Computed values

At the HSE06 level, an O vacancy near the amorphous Al2O3/β-Ga2O3(-201) interface (d = 3.4 Å from interface 2 into a-Al2O3, local coordination 3 × Al) (remark: one site in one model; a metastable level; this method missed its lab check) shows a transition level above valence band of β-Ga2O3 (+1/0) of 3.75 eV, a transition level below conduction band of β-Ga2O3 (+1/0) of 0.44 eV, a transition level above valence band of amorphous Al2O3 (+1/0) of 3.04 eV and a transition level below conduction band of amorphous Al2O3 (+1/0) of 2.40 eV.
According to rev-vdW-DF2, Ru(0001) with adsorbed CCHCH2CHCCH2CH2CHO has a net Bader charge on the adsorbate of -1.36 e, a work function change on adsorption (one adsorbate per 1.02 nm²) of -0.88 eV and a highest harmonic wavenumber of the adsorbate of 3012 cm-1.
At the RPBE level, MgO in #225 (under (111)[-1-12] shear, all other stress components relaxed) shows a true shear stress (at 1.4% shear strain) of 1.28 GPa, a true shear stress (at 3.5% shear strain) of 3.13 GPa, a true shear stress (at 7% shear strain) of 5.89 GPa, a true shear stress (at 10.5% shear strain) of 8.20 GPa and a true shear stress (at 14% shear strain) of 9.99 GPa.
According to HISS, a vacancy of O in hexagonal La2O3 in P-3m1 (on the O site with 6 La neighbours at a mean 2.73 Å, net spin 1 μB at charge +1 and 0 μB at charge 0) (remark: such values missed their lab check) has a relaxation energy (charge +1, from the geometry of charge 0) of 0.68 eV, a Huang Rhys factor (charge +1, from the geometry of charge 0) of 19, an effective phonon energy (charge +1, along the +1/0 configuration coordinate) of 27 meV, a relaxation energy (charge 0, from the geometry of charge +1) of 0.68 eV, a Huang Rhys factor (charge 0, from the geometry of charge +1) of 19 and an effective phonon energy (charge 0, along the +1/0 configuration coordinate) of 27 meV.
At the scalar-relativistic ωB97M-V level, an isolated B⁰–Mo⁰ atom pair (lowest state found, E(AB) − E(A) − E(B)) (remark: not checked against measurements) shows an interaction energy (1.5 Å apart) of -0.756 eV and an interaction energy (1.6 Å apart) of -1.666 eV.
According to harmonic transition-state theory on optB88-vdW//rev-vdW-DF2, Al(CH3)2(a) + MoO2F2(a) → Al(CH3)2F(a) + MoO2F(a) on a Mo(110) surface (remark: the same calculation in rev-vdW-DF2 missed its lab check on barriers; a pose with a barely broken bond is lower; only an estimate, as no saddle converged) has a log10 of the backward rate constant in s⁻¹ (300 °C, per site at unit coverages) of 3.1.
According to r2SCAN+rVV10//rev-vdW-DF2, Ir(Me-amd)(CO)2 adsorbed on Si-terminated IrSi(011) (axes b < a < c) (Me-amd: N,N'-dimethylacetamidinate) (remark: the same calculation in rev-vdW-DF2 missed its lab check) has an adsorption energy (negative if bound) of -4.15 eV and a formation energy (against Ir(s), CH4(g), NH3(g), H2O(g) and H2(g)) of 6.19 eV.
According to r2SCAN, an In atom (bonded to 7 O; 3.71 Å from the defect) at an O vacancy holding one H (charge -1; as H on metal; the missing O was bonded to 2 In and 2 Zn; nearest metals Zn at 1.8 Å, Zn at 1.9 Å, In at 2.1 Å, In at 2.5 Å and Zn at 3.6 Å) in amorphous indium gallium zinc oxide with an atomic ratio of In:Ga:Zn = 4:2:3 (remark: such values missed their lab check, which had only other elements; a learned potential made the glass; it may ionize in a larger cell; metals trap two of the electrons, and in HSE06 such forms are almost never as stable as charge +1) has a quadrupole coupling C_Q of ¹¹⁵In of -98 MHz and a field-gradient asymmetry η of 0.73.
According to r2SCAN+rVV10, the reaction Ta-N + H2O → Ta-OH + H-N of one molecule with one Ta-N bond in Ta3N5 (amorphous) (for one 2.06 Å Ta–N bond chosen for its low-energy transition state, attacked Ta coordinated by 6 N, leaving N by 3 Ta, Ta–N–Ta angles 103° and 119° to that bond) (remark: not checked against measurements; a learned potential made the glass; other bonds change too; the search is unsure in glasses with a metal) has an energy of the molecule beside the bond before it reacts (relative to the free gas and the empty glass) of -0.65 eV.
According to r2SCAN-D4//PBE0-D3(BJ), the gas-phase reaction Zr(NEtMe)4 → Zr(NHMe)(NEtMe)3 + C2H4 (remark: not checked against measurements) has a reaction enthalpy at 298 K of 81.3 kJ/mol.
At the harmonic transition-state theory on RPBE//rev-vdW-DF2 level, Cl abstraction from Cp2ScCl* by Al(C2H5)2* yielding Cp2Sc* and Al(C2H5)2Cl* on the Al/Sc termination of Al3Sc(111) (remark: the path may rise further; only an estimate, as no saddle converged) shows a log10 of the forward rate constant in s⁻¹ (200 °C, per site at unit coverages) of -1.4, a log10 of the forward rate constant in s⁻¹ (300 °C, per site at unit coverages) of 0.8, a log10 of the forward rate constant in s⁻¹ (400 °C, per site at unit coverages) of 2.3 and a log10 of the backward rate constant in s⁻¹ (300 °C, per site at unit coverages) of 5.4.
At the r2SCAN level, S on Si's site in 4H-SiC in P63mc (4H polytype, charge +2, on the Si site with 4 C at 1.88 to 1.89 Å, atom: S with 4 C at 1.80 Å, part of the defect) shows a Bader charge of S (ground state) of 0.50 e.
According to ωB97M-V//ωB97X-D3(BJ), gaseous NiOCl (name: chlorooxonickel) (remark: not checked against measurements) has a vertical electron affinity of 3.34 eV, an adiabatic electron affinity of 3.33 eV and an anion vertical detachment energy of 3.40 eV.
According to r2SCAN+rVV10, hydroxylated rutile SnO2(110), with 4.7 terminal OH and 4.7 bridging OH per nm², after adsorbing 1.6 HCl per nm² (simulation cell with a 1.29 nm² cross-section parallel to the surface) (remark: from a provisional projection; sensitive to the slab's thickness) has a mean Cl-Sn ICOHP (added Cl bonded to 1 Sn) of -4.42 eV and a mean Cl-Sn bond order ICOBI (added Cl bonded to 1 Sn) of 0.58.
At the PBEsol ΔSCF on r2SCAN+rVV10 geometries level, a surface O atom (bonded to Si, and to Si of the adsorbate; 0.3 Å below the adsorbate-free surface's top heavy atom) beside the adsorbed product of the step O-H* + SiMe3Cl → O-SiMe3* + HCl on hydroxylated α-cristobalite SiO2(101) (single silanols, 4.9 OH/nm²) (surface coverage 0.61 nm⁻²) (remark: its lab check passed, but had no case like this; the product may have lower forms) shows a core-level O 1s binding energy (from the vacuum level of the adsorbate-free surface, calibrated to one measured line) of 537.40 eV and a core-level O 1s binding-energy shift (relative to the substrate's own line) of -0.54 eV.
According to r2SCAN, an In atom (with a share of the trapped electrons; neighbours O at 2.09, 2.12 and 2.15 Å; nearest metal Zn at 2.65 Å; 2.56 Å from the defect) at interstitial H (charge -1; as a hydroxyl; nearest metals In at 2.5 Å, In at 2.6 Å, Zn at 2.6 Å, Zn at 2.8 Å and In at 2.9 Å) in amorphous In-Ga-Zn oxide (In:Ga:Zn = 1:1:2) (remark: a learned potential made the glass; metals trap two of the electrons, and in HSE06 such forms are almost never as stable as charge +1) has a gain of s electrons in the atom's sphere (relative to the same atom without the defect) of 0.18.